compound & symmetry & system & theory & volume [Å3/atom] \\
\hline
CdMn3Te4 & R3m & +1.6% biaxial strain in the (0001) plane & SevenNet-0 (machine-learned potential) & 33.7 \\